CrRbI3 (space group No. 62) | DFT (r2SCAN) | crystallographic density Dx 4.65 g/cc | energy relative to competing phases 28 meV per atom | E_coh 2.64 eV/atom | electronic density of states at the Fermi level N(EF) 0.21 per eV per atom
RbCrF4 (space group P4/mbm) | r²SCAN+U+rVV10 | total magnetic moment per atom 0.00 Bohr magnetons per atom
BPO4 (space group No. 13) | GW (G₀W₀@r²SCAN) | computed band gap 11.02 eV
CrMgK2F6 (space group No. 123) | r²SCAN+U | largest site-resolved magnetic moment 3.13 μB | magnetization 0.00 T | magnetic energy difference ΔE = E_other − EFM (lowest-energy other order) -15 meV per magnetic atom